compound & symmetry & theory & average distance between Y and its 6 nearest neighbours [angstrom] & average distance between Lu and its 6 nearest neighbours [angstrom] \\
\hline
La3YLu2Se3S3 & Cm & DFT-r2SCAN & 2.817 & 2.766 \\